Ti5Se4 (I4/m, No. 87), Cd_{Ti} (7-fold site), 1 of 15 replaced by r2SCAN+SOC (remark: doubtful: it includes the strain energy of another functional's geometry) -> ΔE_sub 2.41 eV